Within CCSD(T)//ωB97X-D3(BJ), the gas-phase ion-pair formation e⁻ + BCl2(AsH3) → BCl(AsH3)⁺ + Cl⁻ + e⁻ (remark: not checked against measurements) is found to have an E_th (thermochemical, 0 K) of 7.55 eV.
the gas-phase dissociative electron attachment e⁻ + InMe(OSiH3) → In(OSiH3) + CH3⁻ was studied in PBE0-D3(BJ)//ωB97X-D3(BJ) (remark: not checked against measurements), where its E_th (thermochemical, 0 K) equals 0.65 eV.
Within ωB97M-V//ωB97X-D3(BJ), the gas-phase ion-pair formation e⁻ + GaHEt → GaEt⁺ + H⁻ + e⁻ (remark: not checked against measurements) is found to have an E_th (thermochemical, 0 K) of 8.23 eV.
the process PtO(g) + e⁻ → Pt⁺(g) + O(g) + 2e⁻ was studied in B2GP-PLYP-D3(BJ)//ωB97X-D3(BJ) (remark: not checked against measurements; includes a large, rough spin-orbit shift), where its E_th (thermochemical, 0 K) equals 13.00 eV.